gaseous Si(CF3)Cl2, name: dichloro(trifluoromethyl)silicon by B2GP-PLYP-D3(BJ)//ωB97X-D3(BJ) (remark: not checked against measurements) -> ionisation energy (vertical) 9.40 eV, IE_ad 8.22 eV, EA_vert 2.04 eV, anion VDE 3.77 eV
acid dissociation [Cu(OH)(H₂O)₅]²⁺ ⇌ [CuO(H₂O)₄]⁺ + H₂O + H⁺ in water by PBE0-D3(BJ)/SMD//B3LYP-D4 with no outer waters and a literature proton hydration energy (remark: the same calculation in ωB97M-V/SMD missed its lab check; the method's mean absolute error on like measurements is 4.1 log units; a ligand is largely a radical, so the oxidation state is only formal) -> −log₁₀ Ka (T = 25 °C) -2.1
amorphous oxide of In and Zn in the atomic ratio 1:1, O atom (bonded to 3 In and 1 Zn; 2.66 Å from the defect) at interstitial H (charge -1; as a hydroxyl; nearest metals Zn at 2.2 Å, Zn at 2.4 Å, In at 2.6 Å, In at 2.6 Å and In at 2.7 Å) by r²SCAN (remark: such values missed their lab check; a learned potential made the glass; metals trap two of the electrons, and in HSE06 such forms are almost never as stable as charge +1; includes a lasting rearrangement of the glass) -> ¹⁷O quadrupolar coupling constant C_Q -1.58 MHz, EFG asymmetry parameter η 0.88
nitrogen substituting for oxygen in amorphous InGaZnO₄ with a low density of 5.24 g/cm³, on a threefold-coordinated O site with Ga (1.82, 1.89 Å) and Zn (2.03 Å) neighbors in the pristine host by HSE06 (relaxed in HSE06) (remark: a learned potential made the glass; not checked against measurements, and a related check on crystals missed; the RPA puts such levels lower in energy; one site in one model) -> (+/-) CTL below the CBM 1.20 eV
the reaction Al(CH3)2Cl* + IrCl(CO)3* → Al(CH3)2Cl2* + Ir(CO)3* on Al/Ir-terminated IrAl(110) by harmonic transition-state theory on optB88-vdW//rev-vdW-DF2 (remark: the same calculation in rev-vdW-DF2 missed its lab check on barriers; only an estimate, as no saddle converged; further bonds break past the saddle) -> log10 of the forward reaction rate per site in s⁻¹ at unit coverages and 200 °C -1.4, log10 of the forward reaction rate per site in s⁻¹ at unit coverages and 300 °C 1.0, log10 of the forward reaction rate per site in s⁻¹ at unit coverages and 400 °C 2.7, log10(k_rev/s⁻¹) at 300 °C, per site at unit coverages 0.8
amorphous In-Ga-Zn oxide (In:Ga:Zn = 2:1:1), Ga atom (bonded to 4 O; 3.28 Å from the defect) at interstitial H (charge -1; as a hydroxyl; nearest metals In at 2.4 Å, In at 2.6 Å, Zn at 2.6 Å, In at 2.6 Å and In at 3.3 Å) by r²SCAN (remark: not checked against measurements; a learned potential made the glass; it may ionize in a larger cell; metals trap two of the electrons, and in HSE06 such forms are almost never as stable as charge +1; without the cell's charged background, about 0.2 eV higher per unit of positive charge; with the core hole its sign may differ) -> initial-state Ga 1s core-level binding energy shift relative to the Ga average in the defect-free film -0.10 eV, Ga 1s binding energy shift in the initial-state approximation, relative to the same atom without the defect 0.04 eV
the reaction Mo(CO)4* → Mo(CO)3* + CO* on Mo(321) by r2SCAN+rVV10//rev-vdW-DF2 (remark: this method puts whole depositions too far uphill) -> ΔEr (each adsorbed species calculated separately) -0.65 eV
methyl-terminated OSG (SiCOH) with Me/Si ≈ 0.67 (Si₂₇C₁₈O₄₅H₅₄ cell), one HCl molecule, at the limiting aperture of a single model cell, centered 1.64 Å from the closest atom of the undeformed glass, with a nearest contact of 1.78 Å from diffusant H to network O by r2SCAN on r2SCAN+rVV10 geometries (remark: not checked against measurements; the glass is a bond-switching model; what the saddle joins is unconfirmed; one of the path's saddles is unconfirmed, so the barrier may be too low; a lower path may be missing; the top is approximate, as no saddle converged) -> gas permeation barrier, taken as the maximum insertion energy along the easiest path through the glass with respect to the free gas 0.32 eV, ETS − E_min for diffusion (TS: highest point of the easiest path through the glass, min: lowest-energy site) 0.62 eV
gas-phase dissociation MoO2(OMe)⁺ → MoO2⁺ + OCH3 by ωB97M-V//ωB97X-D3(BJ) (remark: not checked against measurements) -> E_diss at 0 K 4.30 eV
low quartz (silicon dioxide), substitutional C on the O site (C_O), μ_tot(q = 0) = 2 μB, μ_tot(q = -1) = 1 μB by HSE06 + one-dimensional multiphonon theory (remark: from an extrapolated curve; depends on where the coupling is taken; such values missed their lab check badly, and real capture can be far faster) -> electron capture cross section by direct multiphonon emission at 300 K for the defect in charge state 0 1.4e-18 cm², electron capture cross section by direct multiphonon emission at 150 K for the defect in charge state 0 8.4e-19 cm², electron capture cross section by direct multiphonon emission at 450 K for the defect in charge state 0 3.3e-18 cm², electron capture coefficient Cn at 300 K by direct multiphonon capture, initial charge state 0 2.4e-11 cm³/s, activation energy of the electron capture cross-section near 300 K, charge state 0 0.04 eV
gas-phase dissociative ionization e⁻ + ZrCp(NH2)3 → Zr(NH2)3 + Cp⁺ + 2 e⁻ by B2GP-PLYP-D3(BJ)//ωB97X-D3(BJ) (remark: not checked against measurements) -> 0 K thermochemical limit for the reaction 12.47 eV
NiCl adsorbed on Ni/Si-terminated NiSi(111) by optB88-vdW//rev-vdW-DF2 (remark: the same calculation in rev-vdW-DF2 missed its lab check) -> formation energy referenced to solid Ni and gas-phase HCl and H₂ -1.91 eV
ZrCu2Zn in Fm-3m, r2SCAN structure by r²SCAN -> Sharvin conductance per unit area through the (001) plane 0.473 ×10¹⁵ S/m², Sharvin conductance per unit area through the (110) plane 0.497 ×10¹⁵ S/m², Sharvin conductance per unit area through the (111) plane 0.513 ×10¹⁵ S/m²
monoclinic HfO2 in P21/c, Sn on Hf's site next to a vacancy of O, on the O site with 3 Hf neighbours at a mean 2.08 Å, net spin 1 μB at charge -1 and 0 μB at charge -2 by DD-r2SCAN (remark: the host also self-traps holes; such values missed their lab check) -> PL band width W(0 K) for hole capture by the -2 state 0.47 eV
dissociative electron capture by gaseous BOI to give BI⁻ and atomic oxygen by PBE0-D3(BJ)//ωB97X-D3(BJ) (remark: not checked against measurements) -> 0 K thermochemical limit for the reaction 7.76 eV
amorphous indium gallium zinc oxide with an atomic ratio of In:Ga:Zn = 5:1:6, Zn atom (bonded to 4 O; 3.31 Å from the defect) at interstitial H (charge +1; as a hydroxyl; nearest metals Zn at 2.5 Å, Zn at 2.6 Å, In at 2.7 Å, In at 3.0 Å and Zn at 3.3 Å) by r²SCAN (remark: such values missed their lab check; a learned potential made the glass) -> QCC C_Q for Zn-67 -20.6 MHz, EFG asymmetry parameter η 0.53
TiO₂:Al,H (rutile, 1 Al_Ti + 1 H_i in 8 f.u.), most stable configuration found, (101)-oriented film pseudomorphic on MoO₂, P1 symmetry by GGA-PBEsol (remark: not checked against measurements; for one orientation of the dopants) -> softest optical mode frequency at Γ (25 atoms per cell, LO-TO splitting not included) 63 1/cm, maximum optical phonon frequency at Γ (25-atom cell, LO–TO splitting neglected) 3429 1/cm
zinc-blende SiGe in F-43m, interstitial Fe, an ordered alloy, net spin 3 μB at charge +1 and 2 μB at charge 0 by HISS (remark: such values missed their lab check) -> PL band width W(0 K) for hole capture by the 0 state 0.14 eV
the aqueous cleavage of the Ge-Si bond of GeH(SiH3)F-SiH3 (a cluster model of SiGe) by water, 3 further explicit waters, in pure water, associative path by B3LYP-D4/C-PCM (remark: this method missed its lab check; ωB97M-V's barriers for Ge and SiGe are far above those from measured etch rates) -> ΔG at 25 °C from the lower to the upper of the two points defining the ωB97M-V barrier 173.9 kJ/mol
a-Al₂O₃ with a surface OH coverage of 7.2 per nm², MoO2Cl2 adsorbed on a full inhibitor layer of butyl(dimethylamino)dimethylsilane (bound by SiMe2(nBu)(NMe2) + H* → SiC6H15* + C2H7N; 2.7 per nm²), 1.11 nm² supercell by r2SCAN+rVV10 (remark: one patch of a glass that a learned potential made; the slab has a lower form) -> closest Mo···H contact, Mo of the molecule to H of an inhibitor 3.23 Å, vertical distance of the precursor's Mo above the undisturbed layer's highest heavy atom -0.2 Å, Bader charge of the adsorbate -0.02 e
β-Si3N4(0001) with 6.0 OH and 6.0 NH per nm², surface Si atom (bonded to O and 3 N; 1.3 Å below the surface's top heavy atom; one of 9 alike) by HSE06 ΔSCF on r2SCAN+rVV10 geometries (remark: its lab check passed, but had no case like this; the surface is metastable, as it has a lower form) -> Si 2p3/2 core-electron binding energy (CEBE) relative to vacuum after calibration to a single measured line 107.36 eV, Si 2p3/2 BE shift from the substrate signal 0.22 eV
amorphous oxide of In and Zn in the atomic ratio 1:5, O atom (bonded to 1 In and 3 Zn; 3.47 Å from the defect) at interstitial H (charge -1; as a hydroxyl; nearest metals Zn at 2.3 Å, Zn at 2.3 Å, Zn at 2.6 Å, Zn at 2.7 Å and Zn at 2.9 Å) by LAK on r2SCAN geometries (remark: such values missed their lab check; a learned potential made the glass; it may ionize in a larger cell; metals trap two of the electrons, and in HSE06 such forms are almost never as stable as charge +1) -> ¹⁷O quadrupolar coupling constant C_Q 2.99 MHz
pseudomorphic Re on Nb(100) by r2SCAN+rVV10 -> ε∥ relative to bcc (100) at the same atomic volume (+ tensile, − compressive) 7.0 %
gas-phase reaction As(NEt2)3 + H2O → As(NEt2)2(OH) + HNEt2 by r2SCAN-D4//PBE0-D3(BJ) (remark: not checked against measurements; the barrier from the reactants' complex may be much higher) -> ΔH‡ (298 K), one step, relative to separated reactants 51.2 kJ/mol
gaseous CHBr3⁺, doublet, rearranged, cation of: tribromomethane by ωB97X-D3(BJ) -> stockholder (Hirshfeld) charge on C -0.01 e, stockholder (Hirshfeld) charge on H 0.11 e, minimum Hirshfeld charge on a single Br atom 0.17 e, most positive Hirshfeld charge on a single Br atom 0.37 e, integrated spin density on the C atom (Hirshfeld partitioning) 0.02, integrated spin density on the H atom (Hirshfeld partitioning) 0.00
aqueous conversion of [Cu(C4H4NO2)(H2O)] (linear, singlet, ligand bound by 1 amide N) to [Cu(C4H4NO2)(H2O)2] (T-shaped, singlet, ligand bound by 1 amide N), balanced by liquid water; ligand, in any protonation state: succinimidate by ωB97M-V/SMD//B3LYP-D4 with 12 explicit outer waters and a learned potential's vibrations (remark: not checked against measurements; unsure by about 10 kJ/mol) -> standard Gibbs free energy change at 25 °C 20.0 kJ/mol
YNi₄Si in #65, DFT-r2SCAN optimised structure, c0 < a0 < b0 by HSE06 + Boltzmann transport with a constant mean free path (remark: the same calculation in r2SCAN missed its lab check) -> ordinary low-field Hall coefficient RH for B ∥ a at 295 K (negative for electrons) 0.455 ×10⁻¹⁰ m³/C, ordinary RH at 295 K (H ∥ b, low-field limit, negative if electron-like) 0.474 ×10⁻¹⁰ m³/C, ordinary Hall coefficient R0 in the low-field limit (T = 295 K, H ∥ c, negative for electrons) -1.09 ×10⁻¹⁰ m³/C, ordinary Hall effect (OHE) coefficient averaged over orientations at 295 K (weak field, negative for electrons) -0.053 ×10⁻¹⁰ m³/C
dissociative electron capture by gaseous RhO(OH)₂ to give Rh(OH)₂⁻ and atomic oxygen by ωB97M-V//ωB97X-D3(BJ) (remark: not checked against measurements; unsure, as CCSD(T) disagrees) -> 0 K thermochemical limit for the reaction 1.55 eV
NiAl in Pm-3m, (5 -1 1) surface, unreconstructed, vicinal to Al-ended (100), second lowest-energy edge termination in PBEsol at midway chemical potentials, whose least coordinated atom is Al with 6 neighbours, stoichiometric by GGA-PBEsol (remark: not checked against measurements) -> surface energy per unit area (chemical potentials midway between the pure elements' limits) 2.2 J/m2
antipolar orthorhombic Pbca ZrO₂ with a calcium cation fraction of 3.12% and a compensating oxygen-vacancy concentration of 1.56% of O sites, film constrained in plane to the (111) net of the polar phase, biaxially strained by +1%, own lowest-energy orientation, alloy modeled by one Zr₃₁CaO₆₃ SQS by HSE06 on r2SCAN+rVV10 geometries (remark: not checked against measurements) -> film energy relative to the polar orthorhombic phase (Pca2_1) film -0.1 meV per formula unit
ruthenium monosilicide in #221, 1/2[111̄](112) slip by LDA on r2SCAN geometries (remark: not checked against measurements; the energy rises all the way to the end) -> γ_usf with in-plane atomic positions held fixed and relaxation along the plane normal 1908 mJ/m²
the gas-phase reaction Be(NEt2)2 → Be(NEt2) + NEt2 by ωB97M(2)//PBE0-D3(BJ) (remark: not checked against measurements) -> bond dissociation enthalpy at 298 K 429.0 kJ/mol